{"compound": "intermetallic CaIrGa", "space_group": "Pnma", "method": "DFT (PBE)", "net moment [μB/atom]": 0.00}
{"compound": "intermetallic Mg5Ga3", "space_group": "P63/mcm", "method": "DFT (r2SCAN)", "net moment [μB/atom]": 0.00}
{"compound": "cesium lithium tungsten oxide (CsLiWO4)", "space_group": "I-4", "method": "DFT (r2SCAN)", "net moment [μB/atom]": 0.00}
{"compound": "intermetallic Ba2Pb", "space_group": "P42/mnm", "method": "rev-vdW-DF2", "net moment [μB/atom]": 0.00}
{"compound": "thallium iridium bromide (TlIrBr6)", "space_group": "R-3m", "method": "rev-vdW-DF2", "net moment [μB/atom]": 0.00}
{"compound": "titanium copper antimonide (Ti2CuSb3)", "space_group": "P-4m2", "method": "DFT (r2SCAN)", "remark": "the magnetic order is undecided", "net moment [μB/atom]": 0.08}
{"compound": "ordered Ga0.5Al0.5As", "space_group": "P-4m2", "method": "r2SCAN+rVV10", "net moment [μB/atom]": 0.00}
{"compound": "Mg2GeO4", "space_group": "Imma", "method": "DFT (r2SCAN)", "net moment [μB/atom]": 0.00}
{"compound": "intermetallic YPd2Ga3", "space_group": "P6/mmm", "method": "DFT (LDA)", "net moment [μB/atom]": 0.00}
{"compound": "AlOBr", "space_group": "Pmmn", "method": "r2SCAN+rVV10", "net moment [μB/atom]": 0.00}
{"compound": "KAlSiTe4", "space_group": "P4/nbm", "method": "r2SCAN+rVV10", "net moment [μB/atom]": 0.00}
{"compound": "Sn3PI3", "space_group": "R3m", "method": "r2SCAN+rVV10", "net moment [μB/atom]": 0.00}